DFT results

[r2SCAN+rVV10] cubic Fr2OsBr6 (space group No. 225): Vzz at the Fr nucleus = -3.05 ×10²¹ V/m², EFG asymmetry (Fr) = 0.06, Vzz at the Br nucleus = 38.0 ×10²¹ V/m², EFG asymmetry (Br) = 0.20, magnitude of the Br quadrupole coupling constant = 284 MHz, highest Br NQR frequency = 143 MHz
[r2SCAN+rVV10] monoclinic C14H10Br2N2 (space group No. 14): per-atom electron population of the occupied C(2p) states = 2.8, band center ε_2p − E_VBM of occupied C states = -4.88 eV, per-atom electron population of the occupied H(1s) states = 0.7, band center ε_1s − E_VBM of occupied H states = -5.89 eV, per-atom electron population of the occupied N(2p) states = 3.3, band center ε_2p − E_VBM of occupied N states = -3.73 eV
[r²SCAN] tetragonal VW5Cr4 (space group No. 123): unscreened intraband plasma energy = 4.90 eV, minimum Drude plasma frequency over polarization directions = 4.41 eV, lowest volume plasmon energy Ep = 12.31 eV, absorptance averaged over the solar spectrum in the opaque limit = 37 %, VLT (10 nm film) = 14 %, width of the hyperbolic frequency range = 0.00 eV
[r²SCAN] Y2Fe3Ir (space group P63/mmc): Vzz at the Y nucleus = -1.04 ×10²¹ V/m², EFG asymmetry (Y) = 0.00, Vzz at the Fe nucleus = -4.93 ×10²¹ V/m², EFG asymmetry (Fe) = 0.50
[r²SCAN] orthorhombic PrPt (space group No. 62): unscreened intraband plasma energy = 3.76 eV, minimum Drude plasma frequency over polarization directions = 3.06 eV, lowest volume plasmon energy Ep = 11.65 eV, absorptance averaged over the solar spectrum in the opaque limit = 47 %, VLT (10 nm film) = 27 %, width of the hyperbolic frequency range = 0.00 eV
[r²SCAN] hexagonal Mn2Ta9S6 (space group No. 189): Bader volume averaged over Mn sites = 14.9 Å3, Bader volume averaged over Ta sites = 15.0 Å3, Bader volume averaged over S sites = 22.1 Å3
[r²SCAN] cubic ScAg4In (space group No. 216): plasma energy ħω_p = 1.50 eV, Fermi-surface rms average of vF = 3.65 ×10⁵ m/s, λ × ρ0 = 99.8 ×10⁻¹⁶ Ω m²
[r²SCAN] tetragonal Sc3Ir4Zn (space group No. 123): DOS at the Fermi level (SOC included) = 0.25 per eV per atom, cohesive energy with SOC = 5.77 eV atom⁻¹
[r²SCAN] orthorhombic Sr2PtAgAl4 (space group No. 38): plasma energy ħω_p = 4.29 eV, Fermi-surface rms average of vF = 6.10 ×10⁵ m/s, λ × ρ0 = 17.4 ×10⁻¹⁶ Ω m², minimum plasma frequency = 3.62 eV, max. plasma freq. = 4.90 eV, ρλ product along the best axis = 14.6 ×10⁻¹⁶ Ω m²
[r2SCAN+rVV10] trigonal CsCaPuBr6 (space group No. 163): Pu-site μ_spin magnitude (incl. SOC) = 4.64 μB, net spin moment μS from a spin-orbit calculation = 4.86 μB per formula unit
[r²SCAN] orthorhombic Ag3Au2Sn (space group No. 70): average Ag Bader charge = 0.09 e, average Au Bader charge = -0.40 e, average Sn Bader charge = 0.54 e
[HSE06] cubic Ca6Ge2NF (space group No. 225): calculated smallest direct band-gap energy Eg,dir = 0.69 eV, calculated band gap with SOC = 0.65 eV